Simulation summary

lead zinc telluride Pb$_{3}$Zn$_{2}$Te$_{5}$ (I$\bar{4}$m2) by LDA (remark: doubtful: it includes the strain energy of another functional's geometry) => formation energy -0.12 eV/atom